A substitutional Au impurity at the Si site in zincblende SiGe (an ordered alloy, charge +1, spin 1, about C1 symmetry, nucleus: Ge with 3 Si at 2.38 to 2.42 Å and 1 Au at 2.50 Å, 2.5 Å from the atom with the most spin) was studied in DD-PBE0 on HSE06 geometries (remark: the ground state is unsure; the isotropic part lacks core polarization), where its ⁷³Ge isotropic HF parameter a equals -9.47 MHz and its ⁷³Ge axial hyperfine parameter b (defined by A∥ = a + 2b) equals -4.20 MHz.

an unsupported 8-cation-layer Hf0.5Zr0.5O2 (101) slab cleaved from the centrosymmetric orthorhombic Pbcn phase (indexed with a = 4.9 Å, b = 5.7 Å, c = 5.2 Å, alternating Hf/Zr layers, coverage of 2 H2O per 41 Å² surface cell on each side) was studied in r2SCAN on r2SCAN+rVV10 geometries (remark: not checked against measurements), where its bulk energy difference ΔE, parent phase minus monoclinic (P21/c) phase equals 107.4 meV per cation.